Simulation summary

At the r2SCAN+D4 level, Mg2Cd2ZnHgTe6 (space group P1) (remark: doubtful: it includes the strain energy of another functional's geometry) shows an E_rel (reference: C2 ordering, 50% unlike pairs) of 0.330 meV atom⁻¹.
According to SCAN, Nb3TaN4 (space group C2, #5) (C2-ordered, unlike-pair fraction 44%) (remark: doubtful: it includes the strain energy of another functional's geometry) has an E_rel (reference: C2 ordering, 50% unlike pairs) of -1.782 meV atom⁻¹.